DFT results

- the 180° domain wall on (21-30) in wurtzite ZnS, an IDB* with a kink every 2½ cells, whose step moves those kinks, at -4% biaxial strain across the polar axis: HSE06 on r²SCAN+rVV10 geometries (remark: not checked against measurements; small changes of the gap are unreliable) theoretical E_gap (of a single domain, on the supercell's k-mesh) 3.28 eV, theoretical E_gap (with the walls, on the supercell's k-mesh) 3.36 eV, upward shift of the valence band top from its single-domain position 0.00 eV, ΔEc relative to a single domain 0.07 eV